DFT results

ZrO$_{2}$ + 6.25 at.% Si (cation basis), orthorhombic Pbca, antipolar, unstressed, disorder represented by a single Zr$_{30}$Si$_{2}$O$_{64}$ quasirandom cell; r2SCAN+rVV10 (remark: not checked against measurements); pseudocubic lattice parameter, shortest axis: 5.016 Å; length of the middle pseudocubic axis: 5.079 Å; pseudocubic long-axis length: 5.217 Å
HfO$_{2}$, tetragonal, S.G. P42/nmc, 6.25% of cation sites occupied by Si, -2% biaxial strain relative to the polar phase's (111) plane, lowest-energy orientation for this phase, one Hf$_{30}$Si$_{2}$O$_{64}$ SQS cell; r2SCAN+rVV10 (remark: not checked against measurements; the tetragonal cell is distorted, and is tetragonal only on average); pseudocubic lattice parameter, shortest axis: 5.031 Å; length of the middle pseudocubic axis: 5.080 Å; pseudocubic long-axis length: 5.209 Å
Mg-substituted polar orthorhombic HfO$_{2}$ with Mg on 3.12% of cation sites and 1.56% of the O sites vacant to compensate it, +3% biaxial strain relative to the polar phase's (111) plane, lowest-energy orientation for this phase, one Hf$_{31}$MgO$_{63}$ SQS cell; r2SCAN+rVV10 (remark: not checked against measurements); pseudocubic lattice parameter, shortest axis: 5.082 Å; length of the middle pseudocubic axis: 5.097 Å; pseudocubic long-axis length: 5.298 Å
antipolar o-Hf$_{0.5}$Zr$_{0.5}$O$_{2}$ (Pbca) containing 6.25% La and 6.25% Sc on a cation basis plus compensating V_O on 3.12% of the O sublattice, unstressed, disorder represented by a single Hf$_{14}$Zr$_{14}$La$_{2}$Sc$_{2}$O$_{62}$ quasirandom cell; DFT-r2SCAN (remark: not checked against measurements); pseudocubic lattice parameter, shortest axis: 5.045 Å; length of the middle pseudocubic axis: 5.133 Å; pseudocubic long-axis length: 5.271 Å
antipolar orthorhombic (Pbca) HfO2 with Fe on 12.5% of the cation sites and compensating vacancies on 3.12% of the O sites, stress-free, one quasi-random Hf28Fe4O62 cell; DFT (LDA) (remark: not checked against measurements; an electronic state is unsure); pseudocubic lattice parameter, shortest axis: 4.938 Å; length of the middle pseudocubic axis: 4.972 Å; pseudocubic long-axis length: 5.167 Å
P21/c-phase HfO$_{2}$ with 3.12% of cation sites Y, 3.12% of cation sites Gd and 1.56% of O sites vacant to compensate charge, unstressed, disorder represented by a single Hf$_{30}$YGdO$_{63}$ quasirandom cell; DFT-r2SCAN (remark: not checked against measurements); pseudocubic lattice parameter, shortest axis: 5.135 Å; length of the middle pseudocubic axis: 5.203 Å; pseudocubic long-axis length: 5.310 Å
polar orthorhombic (Pca21) HfO2 with Al on 6.25% of the cation sites and compensating vacancies on 1.56% of the O sites, clamped to the polar phase's (001) plane at +2% biaxial strain, in its own lowest orientation, one quasi-random Hf30Al2O63 cell; DFT (LDA) (remark: not checked against measurements); pseudocubic lattice parameter, shortest axis: 4.898 Å; length of the middle pseudocubic axis: 5.058 Å; pseudocubic long-axis length: 5.270 Å
Be-doped monoclinic HfO$_{2}$ (P21/c) with Be on 3.12% of cation sites and charge-compensating vacancies on 1.56% of O sites, +2% biaxial strain relative to the polar phase's (111) plane, lowest-energy orientation for this phase, one Hf$_{31}$BeO$_{63}$ SQS cell; DFT (LDA) (remark: not checked against measurements); pseudocubic lattice parameter, shortest axis: 4.875 Å; length of the middle pseudocubic axis: 5.050 Å; pseudocubic long-axis length: 5.263 Å
ZrO$_{2}$, tetragonal, S.G. P42/nmc, 6.25% of cation sites occupied by Ce, +1% biaxial strain relative to the polar phase's (001) plane, lowest-energy orientation for this phase, one Zr$_{30}$Ce$_{2}$O$_{64}$ SQS cell; DFT-PBEsol (remark: not checked against measurements); pseudocubic lattice parameter, shortest axis: 5.062 Å; length of the middle pseudocubic axis: 5.128 Å; pseudocubic long-axis length: 5.326 Å
m-phase Hf$_{0.5}$Zr$_{0.5}$O$_{2}$ (P21/c), Sc dopant at 6.25% of cation sites, O vacancies at 1.56% (charge-compensating) and 3.12% (uncompensated) of O sites, unstressed, disorder represented by a single Hf$_{15}$Zr$_{15}$Sc$_{2}$O$_{61}$ quasirandom cell; r2SCAN+rVV10 (remark: not checked against measurements); pseudocubic lattice parameter, shortest axis: 5.113 Å; length of the middle pseudocubic axis: 5.197 Å; pseudocubic long-axis length: 5.260 Å
Zr-doped monoclinic HfO$_{2}$ (P21/c) with 75% of cation sites substituted, unstressed, disorder represented by a single Zr$_{24}$Hf$_{8}$O$_{64}$ quasirandom cell; r2SCAN+rVV10; pseudocubic lattice parameter, shortest axis: 5.118 Å; length of the middle pseudocubic axis: 5.220 Å; pseudocubic long-axis length: 5.282 Å
tetragonal (P42/nmc) ZrO2 with Bi on 12.5% of the cation sites and compensating vacancies on 3.12% of the O sites, stress-free, one quasi-random Zr28Bi4O62 cell; DFT-HSE06 (remark: not checked against measurements; the tetragonal cell is distorted, and is tetragonal only on average); pseudocubic lattice parameter, shortest axis: 5.121 Å; length of the middle pseudocubic axis: 5.131 Å; pseudocubic long-axis length: 5.249 Å
Mg:ZrO$_{2}$ in the antipolar Pbca phase, 6.25 cation% Mg, with compensating V_O on 3.12% of O sites, unstressed, disorder represented by a single Zr$_{30}$Mg$_{2}$O$_{62}$ quasirandom cell; DFT-PBEsol (remark: not checked against measurements); pseudocubic lattice parameter, shortest axis: 5.027 Å; length of the middle pseudocubic axis: 5.097 Å; pseudocubic long-axis length: 5.206 Å
P42/nmc tetragonal ZrO$_{2}$, Gd on 6.25% of cation sites, compensating O vacancies on 1.56% of O sites, 0% biaxial strain relative to the polar phase's (001) plane, lowest-energy orientation for this phase, one Zr$_{30}$Gd$_{2}$O$_{63}$ SQS cell; r2SCAN+rVV10 (remark: not checked against measurements); pseudocubic lattice parameter, shortest axis: 5.088 Å; length of the middle pseudocubic axis: 5.099 Å; pseudocubic long-axis length: 5.277 Å
Fe-doped monoclinic HfO$_{2}$ (P21/c) with Fe on 18.8% of cation sites and charge-compensating vacancies on 4.69% of O sites, unstressed, disorder represented by a single Hf$_{26}$Fe$_{6}$O$_{61}$ quasirandom cell; DFT-PBEsol (remark: not checked against measurements); pseudocubic lattice parameter, shortest axis: 5.095 Å; length of the middle pseudocubic axis: 5.118 Å; pseudocubic long-axis length: 5.265 Å
P42/nmc tetragonal Hf$_{0.5}$Zr$_{0.5}$O$_{2}$, Al on 6.25% of cation sites, compensating O vacancies on 1.56% of O sites, 0% biaxial strain relative to the polar phase's (001) plane, lowest-energy orientation for this phase, one Hf$_{15}$Zr$_{15}$Al$_{2}$O$_{63}$ SQS cell; r2SCAN+rVV10 (remark: not checked against measurements; the tetragonal cell is distorted, and is tetragonal only on average); pseudocubic lattice parameter, shortest axis: 5.019 Å; length of the middle pseudocubic axis: 5.062 Å; pseudocubic long-axis length: 5.240 Å